Q: What does DFT (PBEsol) give for a neutral vacancy on the vanadium sublattice in hexagonal VTaN2 in P-6m2, hexagonal (cell size N_atoms = 36)?
A: The density of states N(E) averaged over approximately E_F ± 0.4 eV is 0.285 states/eV per atom.

Q: What does DFT-LDA give for P substituting for N in ZrN in P63/mmc (12.5% P)?
A: The density of states N(E) averaged over approximately E_F ± 0.4 eV is 0.287 states/eV per atom.

Task: estimate the r2SCAN meta-GGA result for a S atom occupying a N lattice site (next to 1 Nb and 5 Ti) in tetragonal NbTi3ZrN5 in I4mm, tetragonal (20% S-doped).
Answer: density of states N(E) averaged over approximately E_F ± 0.4 eV 0.394 states/eV per atom

Task: estimate the r2SCAN meta-GGA result for monoclinic Al2Zr5C3 in C2/m, monoclinic.
Answer: density of states N(E) averaged over approximately E_F ± 0.4 eV 0.307 states/eV per atom

Q: What does PBE+D3(BJ) give for a neutral Sb vacancy in rhombohedral Sb in R-3m, rhombohedral (cell size N_atoms = 32)?
A: The density of states N(E) averaged over approximately E_F ± 0.4 eV is 0.347 states/eV per atom.

Task: estimate the GFN1-xTB (tight binding) result for tetragonal Si3CGe2 in I-4m2, tetragonal.
Answer: density of states N(E) averaged over approximately E_F ± 0.4 eV 0.076 states/eV per atom

Task: estimate the DFT (PBE) result for a Bi atom occupying a Nb lattice site in hexagonal NbTa2N3 in P-62m, hexagonal (1 in every 6 substituted).
Answer: density of states N(E) averaged over approximately E_F ± 0.4 eV 0.138 states/eV per atom

Q: What does r2SCAN meta-GGA give for a neutral Hf vacancy in fcc Hf (cell size N_atoms = 27)?
A: The density of states N(E) averaged over approximately E_F ± 0.4 eV is 1.294 states/eV per atom.

Task: estimate the DFT (PBEsol) result for orthorhombic VTaC2 in Pmm2, orthorhombic.
Answer: density of states N(E) averaged over approximately E_F ± 0.4 eV 0.854 states/eV per atom and highest spin moment of any atom 0.000 Bohr magnetons

Task: estimate the DFT (PBE) result for Ga substituting for Au (site 1 of 3) in Au2CuSn3 in P-31m (25% Ga).
Answer: density of states N(E) averaged over approximately E_F ± 0.4 eV 0.407 states/eV per atom

Q: What does rVV10 give for a neutral Sb vacancy (8-fold site) in AgTa2Sb3 in P-4m2 (24-atom cell)?
A: The density of states N(E) averaged over approximately E_F ± 0.4 eV is 0.654 states/eV per atom.

Task: estimate the SCAN result for a neutral Be vacancy in hexagonal Be in P63/mmc, hexagonal (cell size N_atoms = 36).
Answer: density of states N(E) averaged over approximately E_F ± 0.4 eV 0.097 states/eV per atom

Task: estimate the DFT (PBE) result for Cd substituting for Ag (site 1 of 2) in Ag3Cu3Sn2 in Pmm2 (under -0.75% of biaxial strain in the (100) plane (on the ordered crystal's own axes), 8.33% Cd).
Answer: density of states N(E) averaged over approximately E_F ± 0.4 eV 0.252 states/eV per atom

Q: What does DFT (PBE) give for Zr2CSn MAX phase?
A: The density of states N(E) averaged over approximately E_F ± 0.4 eV is 0.389 states/eV per atom.

Task: estimate the WC result for trigonal AlNbHfC in P-3m1, trigonal.
Answer: density of states N(E) averaged over approximately E_F ± 0.4 eV 0.343 states/eV per atom

Q: What does DFT (PBEsol) give for an Al atom occupying a Ni lattice site (site 2 of 3) in monoclinic Ni3CoSi4 in Pm, monoclinic (+2% biaxial strain in the (100) plane (indexed on the ordered cell), 16.7% Al doping)?
A: The density of states N(E) averaged over approximately E_F ± 0.4 eV is 0.333 states/eV per atom.

Q: What does DFT (PBEsol) give for monoclinic NbTaTiSi6 in P2, monoclinic?
A: The density of states N(E) averaged over approximately E_F ± 0.4 eV is 0.272 states/eV per atom.

Task: estimate the PW91 result for a Ge atom occupying a Si lattice site in tetragonal MoSiAs in P4/nmm, tetragonal (1 in every 8 substituted).
Answer: density of states N(E) averaged over approximately E_F ± 0.4 eV 0.539 states/eV per atom

Q: What does r2SCAN meta-GGA give for trigonal Ru3AlHf2 in P-3m1, trigonal?
A: The density of states N(E) averaged over approximately E_F ± 0.4 eV is 0.388 states/eV per atom and the ΔE_mix vs. Pm-3m HfRu and Pm-3m AlRu is -35.80 meV per atom.

Task: estimate the LAK result for hexagonal MoNbS2Se2 in P-6m2, hexagonal.
Answer: density of states N(E) averaged over approximately E_F ± 0.4 eV 0.473 states/eV per atom

Q: What does vdW-DF2 give for trigonal ordered HfSe1.5Te0.5 in P3m1, trigonal?
A: The density of states N(E) averaged over approximately E_F ± 0.4 eV is 0.160 states/eV per atom.

Task: estimate the DFT (PBE) result for a Sb atom occupying a Ge lattice site (site 4 of 4) in trigonal ordered Sn0.375Si0.125Ge0.5 in P3m1, trigonal (25% Sb-doped).
Answer: density of states N(E) averaged over approximately E_F ± 0.4 eV 0.297 states/eV per atom

Q: What does DFT-LDA give for a P atom occupying a Se lattice site (site 3 of 3) in trigonal ordered HfSe0.75Te1.25 in P3m1, trigonal (11.1% P-doped)?
A: The density of states N(E) averaged over approximately E_F ± 0.4 eV is 0.254 states/eV per atom.

Q: What does AM05 give for B2 CoFe in Pm-3m (remark: doubtful)?
A: The density of states N(E) averaged over approximately E_F ± 0.4 eV is 0.678 states/eV per atom and the spin polarization near E_F is -57.34 %.